DFT results

Q: What does PBEsol give for Li$_{\mathrm{Cu}}$ (site 1 of 2) in Y-124 (Ba$_2$YCu$_4$O$_8$) (12.5% Li substitution)?
A: The DOS within ~0.4 eV of E$_F$ is 0.337 states/eV per atom.

Q: What does r2SCAN+D3(BJ) give for Zn$_{\mathrm{Si}}$ in CdI2-type SiS$_2$ [P-3m1, trigonal] (substitution level 1/9)?
A: The energy of substitution is 2.2 eV.

Task: estimate the PBEsol result for a neutral Y vacancy (next to 4 Bi and 2 S) in Y5Bi4S [I4/m] (30-atom cell, from the pure elements).
Answer: defect formation enthalpy ΔH$_f$ 2.6 eV

Task: estimate the r2SCAN+SOC result for a neutral Mg vacancy in MgPt2In [I4/mmm] (32-atom cell).
Answer: DOS within ~0.4 eV of E$_F$ 0.264 states/eV per atom

Task: estimate the HSE06 result for BaNb$_2$O$_6$ [C2/m, monoclinic].
Answer: a 9.954 angstrom, cell parameter along the b axis 3.901 angstrom, c-axis lattice parameter 7.846 angstrom, ρ 4.944 g/cm3, mean NN distance 1.950 angstrom and lattice angle β of the conventional cell 112.5 degrees
Experimentally, BaNb2O6 (phase not stated) has a density of 5.44 g/cm³.

Task: estimate the MACE-MPA-0 (machine-learned potential) result for Zr$_2$V$_2$CuAg$_3$Ga$_8$ [Fmm2, orthorhombic].
Answer: speed of sound (shear waves, polycrystal) 2.333 km/s and θ$_D$^el 302.9 K

Task: estimate the r²SCAN result for MgTaOs$_2$ [P4/mmm, tetragonal].
Answer: computed bandgap 0.0 eV

Q: What does r²SCAN give for K$_2$AuCoO$_4$ (010) [Amm2, orthorhombic] (film 6.6 angstroms in thickness)?
A: The conduction band minimum below the vacuum level is 3.2 eV.

Q: What does HSEsol give for a neutral Si vacancy (site 2 of 3) in Ru6ZnSi5 [C2/m] (24-atom cell)?
A: The DOS within ~0.4 eV of E$_F$ is 0.424 states/eV per atom.

Q: What does HSE06 give for FeNi$_5$Ga$_2$ (100) [I4/mmm, tetragonal] (film 9.2 angstroms in thickness) (remark: doubtful)?
A: The vacuum work function is 4.4 eV.

Q: What does r²SCAN give for the (001) surface of Pd3CuZn [Cmcm] (8.1 Å film)?
A: The mean NN distance is 2.551 angstrom, the slab thickness d between the centres of the outermost atoms is 6.154 angstrom and the shortest nearest-neighbor distance is 2.514 angstrom.

Task: estimate the PBEsol result for Sc$_4$Ir$_3$RhPt$_4$Zn$_4$ [P-43m, cubic].
Answer: DOS within ~0.4 eV of E$_F$ 0.369 states/eV per atom and mixing energy relative to ScRhPtZn and ScIrPtZn in the F-43m structure -0.364 meV/atom

Task: estimate the EV93 result for BaZnGe$_3$ (100) [I4mm, tetragonal] (film 9.4 angstroms in thickness).
Answer: vacuum work function 3.1 eV

Q: What does r²SCAN give for a 2D form of SrGe$_2$As$_2$?
A: The conduction band minimum below the vacuum level is 3.7 eV.

Task: estimate the r²SCAN result for Cu$_2$SiO$_3$ (110) [Cmc2$_1$, orthorhombic] (film 4.7 angstroms in thickness).
Answer: ionization potential (IP) 6.0 eV

Task: estimate the HSE06 result for Vac$_{\mathrm{Y}}$ (q = 0) in YMo$_2$Si$_2$C [P4/mmm, tetragonal] (48 atoms/cell).
Answer: DOS within ~0.4 eV of E$_F$ 0.341 states/eV per atom